crystal, symmetry, method, result
rhodium vanadate, No. 63, r²SCAN, electron m* (∥ c) 1.0 m0; electron m* (∥ b) 1.6 m0; electron m* (∥ a) 6.0 m0
Pd2IrS2, No. 72, r²SCAN, absorptive part of the interband relative permittivity at 0.5 eV 23; absorptive part of the interband relative permittivity at 0.75 eV 22; absorptive part of the interband relative permittivity at 1 eV 26; absorptive part of the interband relative permittivity at 1.25 eV 27; absorptive part of the interband relative permittivity at 1.5 eV 22; absorptive part of the interband relative permittivity at 2 eV 19
PbInBrF2, No. 11, r2SCAN+rVV10, electron m* (∥ b) 0.73 m0; electron effective mass along [101] 0.98 m0; effective mass of electrons at an angle of 10° to [10−1] 1.3 m0
Ta3W2Ir, No. 123, r²SCAN, bulk resistivity times mean free path along the axis where the product is largest 12.9 ×10⁻¹⁶ Ω m²
LaIrIn5, No. 123, r²SCAN, distance between the nearest iridium and indium atoms 2.78 Å; closest In–In contact distance 2.93 Å; distance between the nearest lanthanum and indium atoms 3.32 Å
V2IrPd, P4/mmm, r²SCAN, mean Bader basin volume V_Bader of V 9.9 Å3; mean Bader basin volume V_Bader of Ir 18.2 Å3; mean Bader basin volume V_Bader of Pd 17.8 Å3
Hf2Fe5SiB2, No. 127, r²SCAN, ΔH_f -0.3 eV per atom
HfZr12In3, No. 123, r²SCAN, mean atomic volume 23 Å3/atom
Y4OsBr4, C2/c, r2SCAN + SOC, VB spin splitting 0.00 meV; linear-in-k valence-band spin-splitting parameter 0.00 eV Å; conduction-band spin splitting Δ_c 0.00 meV; CB spin-splitting coefficient α 0.00 eV Å
LiPdCd2, No. 225, r²SCAN, ΔH_f -0.4 eV per atom
MnCrVO4, Imma, r2SCAN+U, V_zz(Mn) -0.74 ×10²¹ V/m²; asymmetry parameter η of the Mn EFG tensor 0.76; magnitude of C_Q(Mn) 5.94 MHz; highest Mn NQR frequency 1.64 MHz; V_zz(Cr) -1.38 ×10²¹ V/m²; asymmetry parameter η of the Cr EFG tensor 0.43
Sr2CaMgSe4, No. 10, r2SCAN+rVV10, mean net atomic charge of Sr from Bader analysis 1.49 e; mean net atomic charge of Ca from Bader analysis 1.49 e; mean net atomic charge of Mg from Bader analysis 1.69 e; mean net atomic charge of Se from Bader analysis -1.54 e